[r2SCAN meta-GGA] CuNiSe4 (space group P21/c): max. atomic-sphere spin moment ms = 1.11 μ_B, mean spin splitting ⟨ΔEs⟩ of the filled bands (topmost 1 eV) = 0.064 eV, average spin splitting in the lowest 1 eV of unoccupied states = 0.055 eV, relative energy of the lowest-lying non-altermagnetic spin structure (lowest altermagnet taken as zero) = 31 meV per magnetic atom
[r2SCAN meta-GGA] Ni12InSn3 intermetallic (space group P4/mmm): worst-axis ρ0λ = 38.0 ×10⁻¹⁶ Ω m², current spin polarization = 28 %
[r2SCAN shifted to the HSE06 gap] Ra2YbSbO6 (space group Fm-3m): lowest photon energy with direct absorption coefficient α_dir ≥ 10 μm⁻¹ = 8.32 eV, 589 nm absorption coefficient due to k-conserving transitions = 0.00 per μm, limiting efficiency of a 0.5-micrometre-thick solar cell based on the direct absorption spectrum = 0.0 %
[r2SCAN meta-GGA] niobium cobalt boride Nb2CoB2 (space group Immm): magnetic moment per atom = 0.00 μB/atom
[r2SCAN meta-GGA] zirconium indium tin carbide Zr4InSnC2 (space group P-6m2): g(EF) = 0.33 per eV per atom
[r2SCAN+U] cesium sodium plutonium bromide Cs2NaPuBr5 (space group Cmc21): volume = 38.8 A^3/atom
[r2SCAN+U] thallium strontium uranium fluoride Tl2SrUF8 (space group Pmmm): Tl 6s PDOS per atom integrated over occupied states = 1.9, barycentre of the filled part of the Tl 6s band referenced to the valence band edge Ev = -3.25 eV, Tl 6p PDOS per atom integrated over occupied states = 0.4, barycentre of the filled part of the Tl 6p band referenced to the valence band edge Ev = -4.48 eV, U 6d PDOS per atom integrated over occupied states = 1.1, barycentre of the filled part of the U 6d band referenced to the valence band edge Ev = -5.69 eV
[HSE06 hybrid DFT] Hg4SiS6 (space group Cc): calculated band gap = 1.28 eV
[r2SCAN meta-GGA] Hf3Fe2Ga6 intermetallic (space group Pmmn): volume = 16.0 A^3/atom
[r2SCAN+rVV10] magnesium cadmium selenide MgCd4Se5 (space group R3m): energy separation between the two highest valence bands = 0.00 eV
[r2SCAN meta-GGA] K3PtO2 (space group Pnnm): cohesion energy calculated with SO coupling = 3.32 eV per atom
[r2SCAN meta-GGA] ScTiIn2 intermetallic (space group P4/mmm): smallest indium–indium separation d_min = 3.07 Å, nearest-neighbour Sc–Ti distance = 3.07 Å